GGA-PBE predicts that zinc-blende ZnSe [F-43m] (-1.5% biaxial strain in the (001) plane) has a softest optical mode frequency at q = 0 (negative if unstable) of 209.3 cm-1.

CHGNet 0.3.0 (machine-learned potential) gives VTaO4 [P-4m2] a softest optical mode frequency at q = 0 (negative if unstable) of -121.9 cm-1.

MACE-MPA-0 (machine-learned potential) predicts that HfTa2CN2 [P-3m1] has a softest optical mode frequency at q = 0 (negative if unstable) of 70.44 cm-1.

MACE-MPA-0 (machine-learned potential) predicts that InGaY₂N₄ [#6] has a softest optical mode frequency at q = 0 (negative if unstable) of 76.46 cm-1.

PBE+D3(BJ) gives WMoS₄ [#187] ((0001)-plane biaxial strain: +2.4%, cell clamped out of plane) a softest optical mode frequency at q = 0 (negative if unstable) of 29.43 cm-1.

PBE+D3 gives a nanosheet of arsenic telluride (under an in-plane biaxial strain of +1.6%) a softest optical mode frequency at q = 0 (negative if unstable) of 37.35 cm-1.

LDA gives Mn₃RhN [#221] (at p = 3 GPa) a softest optical mode frequency at q = 0 (negative if unstable) of -121.4 cm-1.

LDA gives 3C-gallium phosphide (-1% [110] uniaxial strain) a softest optical mode frequency at q = 0 (negative if unstable) of 369.1 cm-1.

GGA-PBEsol predicts that NiCu₂ [#225] has a softest optical mode frequency at q = 0 (negative if unstable) of 187.8 cm-1.

MACE-MPA-0 (machine-learned potential) predicts that GeAl2HfO6 [P4/mmm] has a softest optical mode frequency at q = 0 (negative if unstable) of -232.1 cm-1.

MACE-MPA-0 (machine-learned potential) gives VSbO5 [Amm2] a softest optical mode frequency at q = 0 (negative if unstable) of -440.0 cm-1.

MACE-MPA-0 (machine-learned potential) predicts that gamma-VH2 [Fm-3m] has a softest optical mode frequency at q = 0 (negative if unstable) of 1163 cm-1.

GGA-PBE gives L10 NiFe [P4/mmm] (+0.5% biaxial strain in the (001) plane) a softest optical mode frequency at q = 0 (negative if unstable) of 201.4 cm-1.

PET-OMAD-S (machine-learned potential) gives Sc₂Pb₂CP₂ [#187] a softest optical mode frequency at q = 0 (negative if unstable) of 41.58 cm-1.

GGA-PBE predicts that a nanosheet of HfZrSe₄ has a softest optical mode frequency at q = 0 (negative if unstable) of 51.06 cm-1.

GGA-PBE predicts that HfTiN₂ [#187] has a softest optical mode frequency at q = 0 (negative if unstable) of 178.3 cm-1.